CaF2-type cobalt disilicide(111) surface, 9.2 Å thick
functional: LDA
remark: doubtful: it includes the strain energy of another functional's geometry
specific surface energy: 1.85 J m-2